Compound, Case, Functional, Remark, Change in adsorption energy relative to the clean surface (positive = weaker binding) [eV]
Ir(hfac)(CO)2 adsorbed on Ir(211) precovered with 2.2 Si per nm², "1.82 nm² cell, hfac: hexafluoroacetylacetonate", optB88-vdW//rev-vdW-DF2, the same calculation in rev-vdW-DF2 missed its lab check on clean surfaces; an adsorbed state may be short-lived; it binds differently on the clean surface, 0.72
atomic hydrogen adsorbed on the Ru(10-15) surface with 2.4 preadsorbed acetylacetonate ligands per nm², "1.69 nm² cell, acac: acetylacetonate", r²SCAN+rVV10//rev-vdW-DF2, the same calculation in rev-vdW-DF2 missed its lab check on clean surfaces; the clean surface's cell may differ in width, 0.13